Simulation summary

DFT-PBEsol run on Ni3CdGe4Se8 in Pm (remark: doubtful: it includes the strain energy of another functional's geometry) finished: E_form = -0.13 eV atom⁻¹
PET-MAD-S 1.6 (machine-learned potential) run on LiAgCl2 in P4/mmm finished: E_form = -1.34 eV atom⁻¹
DFT-PBE run on TaInSe2 in P-6m2 finished: E_form = -0.64 eV atom⁻¹
DFT-PBEsol run on MnCoNi in P3m1 (remark: doubtful) finished: E_form = 0.04 eV atom⁻¹
rev-vdW-DF2 run on InGa2Sb3 in P3m1 (remark: doubtful: it includes the strain energy of another functional's geometry) finished: E_form = -0.07 eV atom⁻¹
DFT-PBEsol run on copper iron diselenide in R-3m, C2/m before relaxation finished: E_form = -0.06 eV atom⁻¹
vdW-DF-cx run on Mg3Zn2O5 in R-3m finished: E_form = -2.38 eV atom⁻¹
rVV10 run on TaMoCN in Cm (remark: doubtful: it includes the strain energy of another functional's geometry) finished: E_form = -0.59 eV atom⁻¹
DFT-PBE run on ReGe2 in C2/m finished: E_form = 0.05 eV atom⁻¹ [experimental value: ReGe2 (phase not stated): formation enthalpy -8.37 kJ/mol (vapor-tension measurements)]
MACE-MPA-0 (machine-learned potential) run on BaCaTi2O6 in I-42m finished: E_form = -3.22 eV atom⁻¹
DFT-PBE run on Ta2NbCN2 in Cm, ordered Cm structure with 44% unlike-atom pairs finished: E_form = -0.89 eV atom⁻¹
DFT-PBE run on TaSbO5 in Amm2 (remark: doubtful: it includes the strain energy of another functional's geometry) finished: E_form = -1.84 eV atom⁻¹